Calculated properties

At the rev-vdW-DF2//r2SCAN+rVV10 level, Si(NCO)4 adsorbed on amorphous SiO2 with 4.1 OH per nm² (1.45 nm² cell) (remark: not checked against measurements; one patch of a glass that a learned potential made; the reference surface relaxed to a lower form; the slab has a lower form) shows a molecular adsorption energy (negative if bound) of -0.95 eV. According to LAK on r2SCAN geometries, an O atom (bonded to 2 In and 1 Ga; 3.39 Å from the defect) at interstitial H (charge -1; as H on metal; nearest metals In at 2.1 Å, In at 2.1 Å, Zn at 2.7 Å, Ga at 2.7 Å and In at 2.7 Å) in amorphous InGaZnO4 (a-InGaZnO4) (remark: such values missed their lab check; a learned potential made the glass; usually not the lowest form at this charge) has a ¹⁷O quadrupole coupling C_Q (eQV_zz/h) of -3.84 MHz. According to rev-vdW-DF2, CCHCHCHC* dissociation to CCHCCHC* + H* at the (0001) surface of ruthenium has a r(C···H) of the scissile bond in the transition structure of 1.55 Å, a magnitude of the imaginary vibrational wavenumber at the saddle point, slab kept rigid of 805 1/cm, a net adsorbate charge at the transition state from Bader analysis of -1.29 e and a zero-point vibrational energy correction to the forward reaction barrier of -0.21 eV. At the ωB97M-V//r2SCAN+rVV10 level, the reaction H2(g) + Cl* → H* + HCl(g) (exchange with a surface group; the two bonds swap partners) at a surface Si atom on Cl-passivated Si(001)-(2×1) with +1.5% biaxial in-plane strain (lateral cell area of 2.44 nm²) (remark: not checked against measurements) shows a surface reaction barrier from the adsorbed reactant, E_act of 2.01 eV, an E_TS relative to separated reactants of 1.98 eV and an activation energy of the reverse reaction starting from the adsorbed products of 1.37 eV. At the transition-state theory on r2SCAN+rVV10 level, the reaction O-H* + HfCp(NMe2)3 → O-Hf(C5H5)(NMe2)2* + HNMe2 (HfCp(NMe2)3 = (cyclopentadienyl)tris(dimethylamido)hafnium) at a full inhibitor layer of ethanol (bound by EtOH + OH* → C2H5O* + H2O; 5.9 per nm²), less one molecule per cell, on OH-terminated amorphous HfO2 (6.7 OH nm⁻²) (1.19 nm² slab cell, gas phase at 10 Pa) (remark: not checked against measurements; one patch of a glass that a learned potential made; with estimated vibrations) shows an activation energy for reaction out of the adsorbed state from the Arrhenius equation at 250 °C of 2.09 eV, a log10 of the first-order pre-exponential factor for reaction of the adsorbed species in s⁻¹ at 250 °C of 8.1, a common logarithm of the forward reaction rate coefficient (per second, from the adsorbed state) at 250 °C of -12.1 and a log10 of the reactive sticking coefficient at 250 °C of -25.2.